| formula | space group | system | functional | remark | result |
|---|---|---|---|---|---|
| monoclinic MnPt2Se6 | C2/m | alternating spin-up and spin-down (010) planes | r2SCAN+rVV10 | - | theoretical bandgap 0.00 eV |
| tetragonal Li2SnGeSe4 | I-42m | - | mBEEF | doubtful: it relaxed to a cell whose proportions differ from the given one's by over 8% | CBM effective mass 0.33 m_e |
| orthorhombic PbZn2O3 | Immm | - | HSE06 | - | ρ_calc 8.455 g/cc; mean NN distance 2.127 Å; lattice parameter a 3.373 Å; cell length b 4.260 Å; unit-cell parameter c 10.55 Å; mean distance between the lead site and the 8 closest atoms 2.720 Å |
| La2Au6Al | P-3m1 | -1.6% uniaxial strain along [0001] | HSE06 | - | volume 21.7 A^3/atom |
| trigonal Cs3Rb3Bi2 | P3m1 | -1.6% (0001) biaxial strain | PBEsol | - | volume 51.3 A^3/atom |
| InGa6N3As4 | R3m | - | r2SCAN | - | ρ_calc 5.677 g/cc; mean NN distance 2.160 Å; lattice parameter a 3.721 Å; unit-cell parameter c 64.03 Å; mean distance between the nitrogen site and the 4 closest atoms 2.151 Å |
| tetragonal La5Ag4Zn | P4/mmm | - | r2SCAN | - | ρ_calc 7.202 g/cc; mean NN distance 3.280 Å; lattice parameter a 3.790 Å; unit-cell parameter c 19.12 Å; mean distance between the zinc site and the 8 closest atoms 3.242 Å |
| tetragonal In4GaN5 | I-4 | +2.4% (001) biaxial strain | r2SCAN | - | lattice strain perpendicular to the (001) planes -3.204 % |